Computed values

DFT (PBEsol) predicts that orthorhombic BaPb3Se4 (space group Cmmm, no. 65) has a theoretical band gap E_g of 0.71 eV.
HSE06 hybrid DFT predicts that orthorhombic ordered Zr0.5Ti0.5GeO4 (space group Immm, no. 71) (under 10 GPa pressure) has a theoretical lowest direct band-gap energy E_dir of 3.277 eV.
DFT (PBEsol) gives orthorhombic Ta3Co5 (space group Cmmm, no. 65) a DOS within ~0.4 eV of E_F of 0.917 states/eV per atom, a Hill-averaged shear modulus G_H of 70.88 GPa, an E_VRH of 194.5 GPa, a largest normal-mode wavenumber at the simulation cell's Brillouin-zone center of 241.8 1/cm, a Poisson's ratio (Voigt–Reuss–Hill average) of 0.372 and a longitudinal wave velocity of the polycrystalline aggregate of 5.048 km s⁻¹.
PET-OMat-S (machine-learned potential) gives tetragonal ScZr2HgN (space group P4/mmm, no. 123) a bulk elastic modulus of 133 GPa.
DFT (PBEsol) predicts that tetragonal Fe2MnCo5Al4 (space group I4/mmm, no. 139) has a net magnetic moment μ of 0.92 Bohr magnetons per atom.
GFN1-xTB (tight binding) gives PtTiNb2S8 (space group P3m1) (remark: doubtful: it relaxed to a cell whose proportions differ from the given one's by over 8%) a DOS within ~0.4 eV of E_F of 1.015 states/eV per atom.
DFT (PBEsol) gives rhombohedral ordered CGe0.6Si0.4 (space group R3m, no. 160) a DOS within ~0.2 eV of E_F of 0.173 states/eV per atom.
r2SCAN meta-GGA gives orthorhombic BaAlGaPo4 (space group I222, no. 23) an average volume per atom of 38.5 Å³ per atom.
HSE06 hybrid DFT predicts that tetragonal Rb2ScCl5 (space group P4/mmm, no. 123) (lattice parameters set to Cs2ScCl5 values) has a theoretical band gap E_g of 5.03 eV.
r2SCAN meta-GGA predicts that tetragonal LaBi2O4Br (space group P4/mmm, no. 123) has an average volume per atom of 18.6 Å³ per atom.
DFT (PBEsol) predicts that ilmenite-type ZnTiO3 (space group R-3) (+1.2% biaxial strain in the (0001) plane) has an E_strained − E_unstrained of 3.698 meV/atom and an average of the two in-plane principal stresses (tension taken as positive) of 4.787 GPa.
HISS predicts that hexagonal WMo2Se2Te4 (space group P-6m2, no. 187) has a theoretical band gap E_g of 0.88 eV.
r2SCAN meta-GGA predicts that tetragonal ZrSe (space group P4/nmm, no. 129) (lattice parameters set to ZrS values) (remark: without LO-TO splitting) has a highest Γ-point phonon frequency of 248 1/cm.
PET-MAD-S 1.6 (machine-learned potential) predicts that tetragonal Ta2Ru3In (space group P4/mmm, no. 123) has an average volume per atom of 16.2 Å³ per atom.
OFR2 predicts that Ti2MoSn (space group Ama2) has a theoretical band gap E_g of 0.00 eV.
r2SCAN meta-GGA gives tetragonal CsNaOsO4 (space group I-4, no. 82) a minimum optical phonon frequency ω_min at the Γ point (imaginary modes negative) of 71.21 1/cm, an average high-frequency dielectric constant of 2.449 and a direction-averaged n(0) of 1.565.